## Bi2O2Te in I4/mmm, Se substituting for O, 1 in 10
SevenNet-0 (machine-learned potential) results
substitution energy: 3.23 eV

## Ta₄Mo₅ in I4/mmm, (110) facet, slab thickness = 6.8 Å
HSE06 results
work function: 4.80 eV

## ZrS in P4/nmm, Fe substituting for Zr, 1 in 16
r2SCAN results
spin polarisation near the Fermi level: -0.23 %
largest spin moment on one atom: 2.555 μB

## Ga₆NP₅ in P3m1, neutral P vacancy (site 3 of 5), supercell size: 48 atoms
PBEsol+D3(BJ) results
remark: doubtful: the moment doesn't fit the electron count, so bands are partly filled on this k-mesh
net spin moment of the cell: 0.778 μB
largest spin moment on one atom: 0.076 μB